Relaxed structures from a DFT study of an extra S atom in amorphous Ta36Si14N50

They can include metastable forms, forms that only their symmetry keeps from distorting, and reference structures, such as a clean host or a free molecule. Many lattices were held, and may come from another functional. Learned potentials proposed many of the starting structures, and made any amorphous part.

A cell of the glass after its guest was taken out (56 N, 16 Si and 40 Ta atoms), relaxed in r2SCAN:
112
Lattice="10.7636 0.2143 0.0063 0.2083 11.085 0.1058 0.0055 0.1071 11.3319" pbc="T T T"
N 0.605 8.478 0.137
N 0.209 1.336 0.225
N 4.544 3.714 0.211
Ta 1.087 4.898 0.278
Si 8.275 5.66 0.298
N 2.723 5.977 0.297
N 5.48 1.018 0.469
Ta 2.251 1.842 0.495
Ta 4.485 7.148 0.454
N 2.599 10.714 0.691
N 9.241 10.378 0.797
Ta 9.263 8.248 0.913
Ta 0.58 10.384 0.954
Si 8.107 2.243 1.599
N 1.244 3.322 1.634
Ta 6.265 8.977 1.657
Si 4.608 4.248 1.834
N 5.274 5.827 1.889
Si 9.972 5.956 1.928
N 3.203 8.067 2.041
Ta 1.109 7.589 2.124
N 3.343 1.68 2.239
N 4.731 10.235 2.176
Ta 10.578 2.158 2.284
Si 2.993 9.83 2.251
Ta 5.404 0.902 2.503
Ta 7.204 6.405 2.569
N 8.079 8.633 2.62
Ta 8.824 10.813 2.767
N 5.503 3.147 2.87
Si 7.17 3.808 3.049
N 3.312 4.674 2.965
Ta 1.225 4.647 3.256
Ta 3.875 6.665 3.269
Si 2.165 1.263 3.47
N 10.237 3.566 3.8
N 5.765 7.665 3.813
Ta 0.867 10.324 3.801
N 9.881 0.919 3.904
Ta 9.684 7.807 3.89
N 7.071 11.25 4.025
Si 9.163 5 4.051
Ta 3.954 3.111 4.331
N 1.964 2.831 4.401
Ta 7.11 9.187 4.448
N 8.152 6.473 4.458
N 4.424 1.143 4.566
N 9.305 9.692 4.562
Ta 8.877 2.358 4.821
N 3.588 7.249 5.135
Ta 1.598 7.45 5.055
N 1.818 9.504 5.449
Si 5.079 7.898 5.52
N 5.297 9.647 5.632
Ta 6.174 0.453 5.83
Ta 0.422 3.821 5.753
N 4.508 4.162 5.809
Ta 3.421 10.858 5.806
N 1.629 5.536 5.866
N 10.409 7.641 5.902
N 7.18 2.345 6.082
Ta 8.786 6.208 6.417
N 10.118 2.258 6.485
Ta 9.321 9.474 6.521
N 1.996 0.912 6.643
N 7.221 4.938 6.721
Ta 5.871 3.539 7.168
Ta 3.189 4.974 7.24
N 5.395 7.328 7.163
Ta 6.802 9.013 7.207
Si 1.554 9.198 7.24
N 8.077 10.967 7.161
Si 0.404 0.907 7.254
N 4.545 0.89 7.253
N 1.925 3.421 7.375
N 10.157 4.988 7.38
Ta 8.588 3.456 7.521
N 3.22 9.509 7.546
N 10.904 10.54 7.517
Ta 0.675 6.51 7.664
Ta 2.966 1.861 8.23
Si 7.976 1.042 8.349
Ta 6.538 6.111 8.306
N 4.299 3.429 8.618
N 2.9 6.591 8.56
Si 8.612 7.633 8.553
Si 5.483 10.86 8.566
N 0.911 8.379 8.677
Ta 4.323 8.437 8.687
N 0.819 1.513 8.83
Ta 0.661 3.936 8.883
N 6.949 3.917 9.087
N 6.439 0.895 9.221
N 9.075 0.511 9.641
N 9.62 3.298 9.581
Ta 10.394 9.752 9.714
N 0.533 5.825 9.773
Si 10.305 1.716 9.994
Ta 3.802 5.117 9.953
N 5.442 6.467 10.065
N 8.935 8.544 10.114
N 3.546 1.371 10.155
Ta 1.907 7.445 10.184
Ta 5.403 2.58 10.297
N 1.985 3.599 10.395
Si 8.152 3.832 10.356
N 3.557 8.716 10.549
Ta 6.994 7.83 10.588
N 6.343 9.826 11.038
Ta 4.41 10.683 11.064
Ta 7.354 0.294 11.201
N 7.508 2.523 11.271

A cell of the glass with one added S atom (56 N, 1 S, 16 Si and 40 Ta atoms), relaxed in r2SCAN:
113
Lattice="10.7636 0.2143 0.0063 0.2083 11.085 0.1058 0.0055 0.1071 11.3319" pbc="T T T"
N 0.609 8.562 0.132
N 0.163 1.384 0.242
N 4.584 3.725 0.182
Si 8.243 5.676 0.249
N 2.866 5.915 0.189
Ta 1.104 4.975 0.255
N 5.512 1.008 0.477
Ta 2.209 1.933 0.478
Ta 4.492 7.153 0.48
N 9.213 10.42 0.808
N 2.549 10.762 0.819
Ta 9.279 8.29 0.893
Ta 0.529 10.434 0.984
Si 8.042 2.189 1.628
N 1.248 3.442 1.583
Ta 6.246 9.036 1.711
Si 4.555 4.22 1.831
Si 9.93 5.995 1.846
N 5.258 5.797 1.911
N 3.4 1.83 2.123
Ta 1.132 7.583 2.059
N 3.2 8.113 2.101
N 4.743 10.3 2.098
Ta 10.529 2.358 2.281
Si 3.071 9.862 2.297
Ta 7.194 6.463 2.444
Ta 5.483 0.989 2.544
N 8.069 8.561 2.592
Ta 8.759 10.74 2.779
N 5.443 3.164 2.901
Si 7.12 3.747 3.03
N 3.296 4.66 2.983
Si 2.064 1.326 3.116
Ta 1.207 4.745 3.253
Ta 3.903 6.659 3.287
N 10.205 3.809 3.799
N 5.581 7.78 3.789
Ta 0.595 9.821 3.762
N 2.574 10.766 3.752
Ta 9.707 7.626 3.887
Si 8.96 5.131 4.002
N 6.972 11.026 3.967
S 9.964 0.981 4.207
N 1.879 2.621 4.309
Ta 3.825 3.067 4.335
N 7.865 6.704 4.475
Ta 7.133 8.964 4.518
N 4.509 1.165 4.571
N 9.309 9.564 4.552
Ta 8.658 2.772 4.997
Ta 1.543 7.294 5.077
N 1.621 5.224 5.223
N 3.616 6.908 5.307
Si 4.99 7.872 5.609
N 1.777 9.289 5.608
N 5.263 9.613 5.681
Ta 6.17 0.42 5.796
Ta 0.278 3.753 5.799
Ta 3.43 10.84 5.769
N 4.309 4.079 5.894
N 10.413 7.525 5.936
N 7.041 2.345 6.261
Ta 8.656 6.245 6.332
N 1.968 0.89 6.593
Ta 9.341 9.458 6.55
N 10.081 2.295 6.666
N 7.13 4.973 6.782
Ta 2.864 5.404 6.848
N 4.512 0.891 7.244
Ta 5.705 3.609 7.192
Ta 6.797 9.023 7.222
N 8.092 10.941 7.152
Si 0.405 0.936 7.292
N 10.076 5.033 7.31
N 5.349 7.396 7.274
Si 1.589 9.367 7.335
N 1.964 3.54 7.354
Ta 8.52 3.45 7.588
N 3.264 9.588 7.608
N 10.902 10.586 7.602
Ta 0.419 6.607 7.815
Ta 2.957 1.889 8.228
Si 7.974 1.027 8.335
Ta 6.512 6.149 8.361
Si 8.607 7.688 8.527
N 2.864 6.461 8.618
Si 5.452 10.89 8.561
N 4.362 3.337 8.732
N 1.018 8.417 8.675
Ta 0.678 3.996 8.847
Ta 4.372 8.545 8.783
N 0.878 1.539 8.854
N 6.942 3.929 9.139
N 6.449 0.848 9.225
N 9.105 0.524 9.624
N 9.652 3.333 9.563
Ta 10.396 9.76 9.673
N 0.462 5.869 9.788
Ta 3.889 5.143 9.871
Si 10.322 1.746 9.987
N 5.417 6.557 10.083
N 8.926 8.569 10.132
N 3.505 1.353 10.171
Ta 5.476 2.567 10.35
N 1.968 3.655 10.345
Ta 1.897 7.466 10.271
Si 8.18 3.813 10.379
Ta 7 7.876 10.596
N 3.542 8.752 10.63
N 6.282 9.81 11.064
Ta 4.371 10.739 11.146
Ta 7.341 0.258 11.165
N 7.546 2.477 11.255

A cell of the glass after its guest was taken out (56 N, 16 Si and 40 Ta atoms), relaxed in r2SCAN:
112
Lattice="10.7636 0.2143 0.0063 0.2083 11.085 0.1058 0.0055 0.1071 11.3319" pbc="T T T"
N 0.208 1.297 0.157
N 4.578 3.751 0.18
N 2.87 5.926 0.16
N 0.587 8.509 0.164
Ta 1.143 4.926 0.265
Si 8.249 5.689 0.276
N 5.477 1.031 0.498
Ta 2.192 1.891 0.488
Ta 4.503 7.174 0.51
N 2.589 10.711 0.833
Ta 9.279 8.281 0.941
N 9.187 10.385 0.851
Ta 0.552 10.401 0.967
Si 8.066 2.25 1.554
N 1.135 3.37 1.601
Ta 6.304 9.031 1.721
Si 4.548 4.232 1.833
N 5.265 5.807 1.931
Si 9.935 5.944 1.93
N 3.39 1.844 2.143
N 3.186 8.098 2.122
N 4.784 10.275 2.186
Ta 10.48 2.117 2.268
Ta 1.056 7.643 2.253
Si 3.104 9.852 2.32
Ta 5.492 0.962 2.549
Ta 7.187 6.415 2.529
N 8.068 8.509 2.665
Ta 8.78 10.958 2.795
N 5.466 3.172 2.899
Si 7.14 3.742 3.024
N 3.274 4.698 2.971
Si 2.051 1.34 3.152
Ta 1.119 4.632 3.294
Ta 3.904 6.666 3.318
N 10.115 3.317 3.842
Ta 0.636 10.051 3.801
N 2.637 10.79 3.777
N 5.755 7.675 3.904
Ta 9.554 7.816 3.959
N 7.085 0.461 4.064
Si 9.115 4.809 4.069
N 1.899 2.67 4.327
Ta 3.846 3.104 4.341
N 8.174 6.283 4.412
Ta 7.131 9.313 4.456
N 9.386 9.855 4.527
N 4.508 1.196 4.601
Ta 8.582 2.136 4.787
Ta 1.508 7.333 5.061
N 1.615 5.255 5.231
N 3.582 7.035 5.291
Si 5.052 7.882 5.56
N 1.728 9.333 5.588
N 5.28 9.651 5.643
Ta 0.321 3.69 5.7
Ta 3.421 10.837 5.787
Ta 6.106 0.521 5.859
N 4.291 4.122 5.901
N 10.381 7.59 5.929
N 7.033 2.38 6.192
N 9.962 2.146 6.4
Ta 8.709 6.164 6.387
Ta 9.298 9.486 6.532
N 1.94 0.915 6.562
N 7.098 4.983 6.69
Ta 2.826 5.408 6.82
Si 0.35 0.944 7.206
Ta 5.721 3.633 7.206
N 5.43 7.385 7.205
Ta 6.79 9.066 7.23
N 8.082 10.983 7.177
N 4.463 0.902 7.294
N 10.104 4.969 7.297
Si 1.565 9.367 7.328
Ta 8.488 3.442 7.445
N 1.978 3.574 7.36
N 3.25 9.564 7.583
N 10.884 10.589 7.598
Ta 0.367 6.626 7.847
Ta 2.926 1.91 8.232
Si 7.952 1.046 8.366
Ta 6.559 6.133 8.366
Si 8.609 7.69 8.532
N 2.942 6.514 8.608
Si 5.44 10.876 8.588
N 0.791 1.613 8.748
N 4.327 3.369 8.744
N 1.012 8.417 8.682
Ta 4.337 8.445 8.732
Ta 0.656 4.002 8.825
N 6.938 3.951 9.066
N 6.422 0.884 9.243
N 9.611 3.34 9.517
N 9.08 0.532 9.646
Ta 10.373 9.751 9.668
N 0.488 5.87 9.812
Si 10.292 1.765 9.942
Ta 3.925 5.164 9.854
N 5.421 6.583 10.077
N 8.925 8.568 10.145
N 3.472 1.333 10.165
Ta 5.448 2.571 10.343
Si 8.157 3.867 10.316
Ta 1.898 7.498 10.294
N 1.92 3.611 10.368
Ta 7.014 7.876 10.613
N 3.55 8.74 10.61
N 6.33 9.844 11.1
Ta 4.394 10.709 11.123
Ta 7.342 0.318 11.224
N 7.488 2.561 11.22

A cell of the glass with one added S atom (56 N, 1 S, 16 Si and 40 Ta atoms), relaxed in r2SCAN:
113
Lattice="10.7636 0.2143 0.0063 0.2083 11.085 0.1058 0.0055 0.1071 11.3319" pbc="T T T"
N 2.983 5.866 0.101
N 0.58 8.495 0.14
N 4.722 3.776 0.189
Si 8.387 5.682 0.169
N 0.164 1.348 0.285
Ta 1.263 4.883 0.272
Ta 4.53 7.136 0.425
N 5.55 1.006 0.517
Ta 2.161 1.885 0.508
N 2.493 10.697 0.606
Ta 9.279 8.316 0.904
N 9.228 10.409 0.871
Ta 0.527 10.41 0.976
Si 8.208 2.205 1.593
N 1.221 3.377 1.647
Si 4.685 4.254 1.841
N 3.078 7.957 1.776
Ta 6.212 9.093 1.791
N 5.318 5.846 1.932
Si 10.001 6.013 1.871
N 4.573 10.236 1.985
N 3.376 1.641 2.14
Si 2.902 9.73 2.149
Ta 7.268 6.494 2.19
Ta 1.072 7.627 2.173
Ta 5.439 0.81 2.521
Ta 10.567 2.171 2.481
N 8.018 8.47 2.604
Ta 8.939 10.885 2.844
N 5.474 3.081 2.903
N 3.358 4.673 2.96
Ta 3.882 6.749 3.216
Si 2.229 1.079 3.306
Si 7.163 3.258 3.3
Ta 1.187 4.631 3.291
N 7.504 4.887 3.475
N 5.307 8.109 3.726
Ta 0.973 10.181 3.836
Ta 9.52 7.73 3.926
N 7.159 0.549 4.096
N 10.16 0.835 4.055
N 10.086 3.666 4.137
Si 9.071 5.113 4.098
N 1.895 2.65 4.178
Ta 3.892 3.12 4.272
Ta 6.972 9.504 4.356
N 4.417 1.134 4.547
N 9.205 9.669 4.583
Ta 8.666 1.897 4.911
Ta 1.484 7.26 5.062
S 7.333 7.26 5.133
N 1.531 5.154 5.271
N 3.561 6.914 5.271
Si 4.857 8.04 5.477
N 1.89 9.392 5.54
N 5.251 9.77 5.663
Ta 0.855 3.232 5.817
Ta 3.392 10.97 5.831
Ta 6.096 0.593 5.913
N 4.356 4.087 5.855
N 10.433 7.655 5.999
N 7.081 2.363 6.427
N 1.862 1.264 6.506
Ta 9.406 9.5 6.517
N 10.032 2.226 6.582
Ta 8.892 6.209 6.567
Ta 2.934 5.512 6.846
N 7.283 4.961 6.862
Ta 6.829 9.113 7.146
N 8.156 11.009 7.111
Ta 5.73 3.695 7.226
N 10.256 4.867 7.23
N 5.316 7.559 7.156
Si 0.381 0.922 7.319
N 4.442 0.99 7.293
Si 1.651 9.32 7.296
N 2.104 3.672 7.486
N 10.956 10.559 7.532
Ta 8.565 3.435 7.571
N 3.263 9.775 7.604
Ta 0.464 6.691 7.946
Ta 6.453 6.269 8.214
Ta 2.956 1.969 8.327
Si 8.012 1.023 8.367
Si 8.653 7.775 8.54
Si 5.492 10.965 8.547
N 2.863 6.412 8.634
N 1.19 8.495 8.732
Ta 4.423 8.693 8.745
N 4.44 3.334 8.771
N 0.878 1.499 8.871
Ta 0.666 4.073 8.879
N 7.008 3.807 9.119
N 6.497 0.843 9.255
N 9.148 0.5 9.634
N 9.69 3.316 9.553
Ta 10.437 9.725 9.639
Ta 4.006 5.139 9.781
N 0.504 5.874 9.862
Si 10.339 1.726 10.022
N 5.469 6.604 9.991
N 3.588 1.376 10.212
N 8.921 8.617 10.156
Ta 5.546 2.564 10.383
N 2.024 3.562 10.37
Si 8.219 3.795 10.365
Ta 1.913 7.466 10.37
Ta 7.027 7.91 10.553
N 3.621 8.747 10.556
N 6.293 9.78 11.085
Ta 4.367 10.736 11.165
N 7.617 2.47 11.27
Ta 7.566 11.336 11.338

A cell of the glass after its guest was taken out (56 N, 16 Si and 40 Ta atoms), relaxed in r2SCAN:
112
Lattice="10.7636 0.2143 0.0063 0.2083 11.085 0.1058 0.0055 0.1071 11.3319" pbc="T T T"
N 2.966 5.894 0.122
N 0.596 8.512 0.127
N 4.643 3.725 0.191
Ta 1.257 4.884 0.234
Si 8.318 5.678 0.233
N 0.182 1.357 0.272
N 5.524 1.002 0.527
Ta 2.186 1.891 0.501
Ta 4.518 7.159 0.467
N 2.533 10.694 0.67
Ta 9.289 8.312 0.902
N 9.235 10.42 0.852
Ta 0.539 10.404 0.972
Si 8.181 2.228 1.582
N 1.257 3.399 1.627
Si 4.683 4.222 1.829
Ta 6.265 9.073 1.828
N 5.352 5.789 1.87
Si 9.982 6.01 1.863
N 3.132 7.97 1.899
Ta 1.094 7.593 2.122
N 3.378 1.632 2.164
Si 2.918 9.738 2.204
N 4.619 10.191 2.153
Ta 7.228 6.54 2.299
Ta 5.443 0.799 2.531
Ta 10.567 2.219 2.455
N 8.095 8.508 2.658
Ta 8.897 10.846 2.835
N 5.475 3.059 2.899
N 3.381 4.685 2.962
Ta 3.998 6.701 3.241
Si 2.192 1.07 3.294
Si 7.157 3.279 3.323
Ta 1.2 4.671 3.268
N 7.44 4.916 3.573
Ta 0.875 10.177 3.845
N 5.744 7.734 3.891
Ta 9.67 7.737 3.912
N 10.123 0.908 4.006
N 7.113 0.406 4.112
N 10.087 3.724 4.098
Si 9.032 5.159 4.125
N 1.882 2.651 4.155
Ta 3.886 3.091 4.264
Ta 7.147 9.274 4.499
N 4.417 1.126 4.566
N 9.372 9.684 4.571
Ta 8.621 1.865 4.943
Ta 1.58 7.258 5.063
N 1.557 5.165 5.253
N 3.642 6.954 5.268
Si 5.043 7.937 5.541
N 1.88 9.395 5.532
N 5.269 9.704 5.617
Ta 0.85 3.263 5.76
N 4.325 4.103 5.835
Ta 3.392 10.959 5.834
Ta 6.087 0.538 5.914
N 10.501 7.637 5.925
N 7.031 2.35 6.426
Ta 8.785 6.336 6.416
N 1.85 1.267 6.489
Ta 9.361 9.424 6.537
N 10.016 2.285 6.558
N 7.207 5.04 6.72
Ta 2.927 5.529 6.841
N 8.151 11.031 7.097
Ta 5.705 3.712 7.184
N 10.128 5.013 7.24
N 5.375 7.482 7.211
Ta 6.815 9.126 7.23
Si 0.355 0.953 7.295
N 4.404 0.959 7.3
Si 1.606 9.357 7.284
Ta 8.526 3.509 7.503
N 2.074 3.701 7.468
N 10.927 10.59 7.52
N 3.24 9.745 7.602
Ta 0.395 6.71 7.877
Si 7.992 1.065 8.342
Ta 2.927 1.987 8.319
Ta 6.507 6.215 8.282
Si 8.612 7.76 8.524
N 2.938 6.503 8.623
Si 5.451 10.947 8.574
N 1.12 8.484 8.697
Ta 4.354 8.604 8.717
N 0.851 1.527 8.846
N 4.431 3.341 8.76
Ta 0.61 4.106 8.819
N 7.009 3.939 9.067
N 6.477 0.86 9.247
N 9.661 3.343 9.536
N 9.124 0.531 9.629
Ta 10.404 9.754 9.632
Ta 3.982 5.156 9.794
N 0.497 5.896 9.812
Si 10.326 1.757 10.01
N 5.489 6.546 10.064
N 8.929 8.592 10.149
N 3.564 1.361 10.203
N 1.998 3.582 10.322
Si 8.194 3.835 10.34
Ta 1.904 7.466 10.326
Ta 5.508 2.552 10.377
Ta 7.022 7.901 10.594
N 3.602 8.739 10.561
N 6.297 9.795 11.134
Ta 4.384 10.709 11.144
Ta 7.356 0.263 11.231
N 7.579 2.504 11.248

A cell of the glass after its guest was taken out (56 N, 16 Si and 40 Ta atoms), relaxed in r2SCAN:
112
Lattice="10.7636 0.2143 0.0063 0.2083 11.085 0.1058 0.0055 0.1071 11.3319" pbc="T T T"
N 2.995 5.907 0.067
N 0.613 8.536 0.125
N 4.635 3.726 0.19
Ta 1.275 4.912 0.246
Si 8.319 5.692 0.216
N 0.192 1.376 0.264
N 5.467 0.988 0.541
Ta 2.218 1.873 0.526
Ta 4.552 7.216 0.499
N 2.576 10.719 0.715
N 9.237 10.429 0.819
Ta 9.296 8.332 0.892
Ta 0.554 10.425 0.963
Si 8.1 2.216 1.589
N 1.261 3.395 1.625
Si 4.663 4.231 1.837
Si 9.991 6.033 1.844
N 5.346 5.794 1.859
N 3.131 8.009 1.889
Ta 6.214 9.084 1.854
Ta 1.104 7.629 2.118
Si 2.926 9.775 2.247
N 3.327 1.666 2.26
Ta 7.217 6.572 2.279
Ta 10.535 2.255 2.406
N 4.627 10.213 2.366
Ta 5.41 0.843 2.578
N 8.095 8.559 2.632
Ta 8.873 10.803 2.807
N 5.418 3.066 2.914
N 3.368 4.708 2.966
Ta 1.22 4.718 3.242
Ta 4.012 6.72 3.235
Si 7.092 3.307 3.332
Si 2.093 1.165 3.382
N 7.38 4.943 3.566
Ta 0.826 10.201 3.83
N 10.043 0.929 3.921
N 9.946 3.68 3.893
N 5.772 7.715 3.922
Ta 9.664 7.712 3.912
N 7.116 0.375 4.112
Si 8.987 5.164 4.066
N 1.785 2.722 4.279
Ta 3.784 3.103 4.307
Ta 7.173 9.258 4.512
N 4.455 1.163 4.612
N 9.403 9.672 4.563
Ta 8.595 1.889 4.93
Ta 1.614 7.386 5.048
N 1.59 5.295 5.236
N 3.637 6.972 5.277
N 1.875 9.432 5.519
Si 5.062 7.901 5.561
Ta 0.353 3.722 5.69
N 5.321 9.661 5.651
Ta 3.437 10.924 5.841
Ta 6.111 0.509 5.924
N 4.328 4.115 5.853
N 10.513 7.602 5.922
N 7.056 2.328 6.421
Ta 8.867 6.238 6.392
N 10.03 2.251 6.508
Ta 9.386 9.439 6.531
N 1.974 0.989 6.643
N 7.219 5.012 6.697
Ta 2.892 5.452 6.802
N 8.17 11.003 7.131
Ta 5.726 3.701 7.173
N 5.475 7.407 7.187
Ta 6.852 9.094 7.24
N 4.465 0.899 7.313
Si 0.386 0.965 7.265
N 10.198 5 7.304
Si 1.63 9.352 7.292
N 2.021 3.602 7.368
Ta 8.528 3.476 7.527
N 10.943 10.588 7.542
N 3.3 9.576 7.572
Ta 0.487 6.672 7.846
Ta 2.943 1.94 8.273
Ta 6.602 6.166 8.309
Si 7.996 1.052 8.357
Si 8.662 7.709 8.512
N 2.995 6.506 8.588
Si 5.472 10.884 8.589
N 4.412 3.362 8.735
N 1.093 8.462 8.705
Ta 4.39 8.465 8.707
N 0.834 1.592 8.824
Ta 0.69 4.017 8.831
N 7.005 3.943 9.074
N 6.478 0.847 9.258
N 9.653 3.347 9.543
N 9.13 0.537 9.634
Ta 10.419 9.778 9.646
Ta 4.045 5.179 9.78
N 0.558 5.87 9.804
Si 10.324 1.77 10.006
N 5.494 6.594 10.05
N 8.968 8.571 10.121
N 3.541 1.361 10.187
Ta 1.914 7.498 10.332
Ta 5.463 2.527 10.373
N 1.987 3.579 10.356
Si 8.186 3.83 10.35
N 3.585 8.736 10.542
Ta 7.056 7.911 10.574
Ta 4.389 10.675 11.074
Ta 7.34 0.274 11.24
N 7.546 2.497 11.245
N 6.289 9.795 11.153

A cell of the glass with one added S atom (56 N, 1 S, 16 Si and 40 Ta atoms), relaxed in r2SCAN:
113
Lattice="10.7636 0.2143 0.0063 0.2083 11.085 0.1058 0.0055 0.1071 11.3319" pbc="T T T"
N 2.954 5.914 0.11
N 0.325 1.285 0.248
N 4.646 3.819 0.157
N 0.496 8.424 0.248
Ta 1.372 4.707 0.305
S 7.26 6.705 0.409
Ta 2.37 1.719 0.462
Ta 4.599 7.247 0.48
N 5.661 1.169 0.604
N 9.288 10.389 0.849
N 2.746 10.657 0.792
Ta 9.213 8.13 0.859
Ta 0.65 10.371 0.989
Ta 6.369 9.179 1.463
Si 8.359 2.389 1.566
N 1.339 3.254 1.655
Si 4.62 4.261 1.804
Si 10.173 5.934 1.891
N 5.204 5.857 1.959
N 3.285 8.026 1.98
N 3.509 1.594 2.148
Ta 1.108 7.642 2.229
Si 3.25 9.772 2.284
Ta 5.549 0.985 2.511
Ta 10.68 2.114 2.499
N 7.909 8.377 2.577
N 5.079 10.116 2.688
Ta 8.935 10.976 2.807
N 5.531 3.202 2.913
Si 7.205 3.751 2.933
Ta 6.936 6.521 2.858
N 3.319 4.614 2.956
Ta 1.209 4.58 3.321
Ta 3.717 6.594 3.315
Si 2.547 1.017 3.478
Ta 1.071 10.235 3.799
Ta 9.479 7.793 3.873
N 7.077 0.557 4.037
N 10.194 0.784 4.11
N 10.207 3.596 4.113
N 5.66 7.437 4.105
N 2.005 2.622 4.182
Ta 3.978 3.155 4.326
Ta 6.839 9.404 4.262
N 8.379 6.109 4.357
N 9.019 9.657 4.467
N 4.278 1.151 4.564
Si 8.731 4.399 4.611
Ta 8.662 1.864 4.872
Ta 1.388 7.362 5.068
N 1.486 5.14 5.262
N 3.422 6.993 5.289
N 1.778 9.415 5.505
Si 4.865 7.877 5.563
N 5.121 9.642 5.591
Ta 0.907 3.132 5.744
N 10.298 7.535 5.85
Ta 6.014 0.563 5.87
N 4.294 4.161 5.906
Ta 3.317 10.821 5.958
N 6.984 2.324 6.368
Ta 8.709 6.219 6.439
Ta 9.253 9.475 6.418
N 1.831 1.217 6.484
N 10.039 2.215 6.555
N 7.058 4.996 6.63
Ta 2.802 5.491 6.788
N 8.099 11.042 7.026
N 5.316 7.389 7.111
Ta 6.711 9.096 7.148
Ta 5.677 3.647 7.22
Si 0.348 0.844 7.288
N 4.388 0.927 7.319
Si 1.449 9.17 7.306
Ta 8.542 3.504 7.385
N 10.062 5.065 7.403
N 2.051 3.645 7.451
N 10.816 10.501 7.492
N 3.064 9.644 7.621
Ta 0.375 6.693 7.814
Ta 6.476 6.167 8.225
Si 7.991 1.104 8.274
Ta 2.922 1.944 8.363
Si 8.517 7.743 8.493
N 2.691 6.427 8.629
Si 5.534 10.926 8.555
Ta 4.214 8.388 8.689
N 0.901 1.36 8.842
N 4.392 3.363 8.794
Ta 0.629 4.093 8.808
N 0.918 8.449 8.844
N 7.056 4.049 9.041
N 6.494 1.034 9.183
N 9.717 3.26 9.435
N 9.117 0.585 9.62
Ta 3.942 5.16 9.782
N 5.256 6.752 9.845
Ta 10.349 9.805 9.8
Si 10.406 1.728 10.003
N 0.292 5.811 9.957
Ta 6.626 8.404 10.033
N 8.841 8.626 10.084
N 3.661 1.308 10.199
Si 8.318 3.952 10.233
N 2.024 3.506 10.261
Ta 5.526 2.551 10.39
Ta 1.825 7.45 10.385
N 3.287 8.715 10.559
Ta 4.389 10.348 10.829
Si 9.576 5.857 11.003
N 6.469 10.17 10.989
Ta 7.56 0.516 11.243
N 7.688 2.718 11.25

A cell of the glass after its guest was taken out (56 N, 16 Si and 40 Ta atoms), relaxed in r2SCAN:
112
Lattice="10.7636 0.2143 0.0063 0.2083 11.085 0.1058 0.0055 0.1071 11.3319" pbc="T T T"
N 2.926 5.898 0.094
N 0.338 1.284 0.246
N 4.596 3.753 0.169
N 0.518 8.452 0.219
Ta 1.307 4.738 0.294
Ta 2.363 1.734 0.475
Ta 4.585 7.32 0.525
N 5.588 1.042 0.589
N 2.761 10.663 0.82
Ta 9.207 8.157 0.85
N 9.286 10.41 0.859
Ta 0.64 10.375 1.009
Ta 6.389 9.245 1.448
Si 8.329 2.381 1.553
N 1.339 3.282 1.65
Si 4.624 4.261 1.788
N 5.275 5.852 1.827
Si 10.065 5.921 1.835
N 3.261 8.035 2.036
N 3.497 1.601 2.171
Ta 1.07 7.608 2.22
Si 3.262 9.787 2.319
Ta 5.525 0.958 2.531
Ta 10.659 2.136 2.496
N 7.895 8.359 2.518
Ta 6.907 6.559 2.784
N 5.067 10.101 2.771
Ta 8.919 11.021 2.804
N 5.535 3.206 2.901
Si 7.199 3.782 2.894
N 3.355 4.656 2.958
Ta 1.2 4.609 3.296
Ta 3.777 6.611 3.339
Si 2.515 1.037 3.487
Ta 1.052 10.243 3.816
Ta 9.465 7.808 3.862
N 7.069 0.578 4.047
N 10.197 0.81 4.112
N 10.214 3.627 4.104
N 2.017 2.653 4.187
N 5.692 7.368 4.159
Ta 6.82 9.39 4.241
Ta 3.993 3.163 4.324
N 8.379 6.118 4.284
N 9.002 9.676 4.431
N 4.275 1.155 4.581
Si 8.72 4.422 4.566
Ta 8.656 1.889 4.868
Ta 1.394 7.323 5.047
N 1.484 5.157 5.259
N 3.438 6.997 5.318
N 1.789 9.407 5.513
Si 4.897 7.851 5.62
N 5.13 9.62 5.607
Ta 0.903 3.153 5.739
Ta 6.02 0.559 5.874
N 4.287 4.169 5.913
N 10.301 7.585 5.852
Ta 3.334 10.818 5.95
N 6.984 2.345 6.346
Ta 8.696 6.215 6.398
Ta 9.243 9.519 6.388
N 1.836 1.217 6.481
N 10.034 2.219 6.548
N 7.047 5.014 6.62
Ta 2.794 5.5 6.818
Ta 6.73 9.114 7.137
N 8.101 11.054 7.051
Ta 5.684 3.656 7.218
N 5.363 7.407 7.19
Si 0.348 0.849 7.277
N 4.384 0.913 7.321
N 10.059 5.035 7.337
Si 1.49 9.169 7.294
Ta 8.531 3.51 7.392
N 2.047 3.654 7.446
N 10.846 10.492 7.495
N 3.115 9.591 7.628
Ta 0.322 6.664 7.793
Si 7.998 1.112 8.292
Ta 2.911 1.951 8.344
Ta 6.531 6.145 8.281
Si 8.534 7.751 8.453
Si 5.521 10.911 8.558
N 2.807 6.439 8.651
Ta 4.286 8.414 8.745
N 0.886 1.39 8.829
N 4.378 3.366 8.802
Ta 0.608 4.077 8.806
N 0.93 8.395 8.791
N 7.075 4.05 9.007
N 6.482 1.028 9.17
N 9.698 3.267 9.474
N 9.123 0.577 9.621
Ta 3.981 5.155 9.821
Ta 10.393 9.796 9.775
N 0.213 5.807 9.941
Si 10.401 1.729 10.008
N 5.418 6.642 10.032
N 8.883 8.663 10.034
N 3.62 1.296 10.181
N 1.985 3.528 10.263
Si 8.276 3.93 10.253
Ta 6.81 8.204 10.262
Ta 5.459 2.469 10.398
Ta 1.844 7.454 10.365
N 3.31 8.71 10.577
Si 9.373 5.956 10.943
N 6.515 10.107 10.892
Ta 4.422 10.36 10.861
Ta 7.546 0.486 11.224
N 7.617 2.687 11.246
